First-principles data

formula; case; functional; remark; Zr 3d5/2 BE (vs. E_vac of the adsorbate-free surface, one-point calibration to experiment) [eV]
hydroxylated monoclinic ZrO2(-111), with 4.5 bridging OH per nm²; "surface Zr atom (bonded to 6 O; 1.4 Å below the adsorbate-free surface's top heavy atom) beside the adsorbed product of the step O-H* + O-Hf(C5H5)(NMe2)2* → (O)2Hf(C5H5)(NMe2)* + HNMe2 (earlier: HfCp(NMe2)3 binds at O-H and loses NMe2 as HNMe2), coverage 0.75 per nm²"; r²SCAN ΔSCF on r²SCAN+rVV10 geometries; "its lab check passed, but had no case like this; its calibration, in a metal, may not carry over; the product may have lower forms; less sure for a transition metal in a compound"; 186.41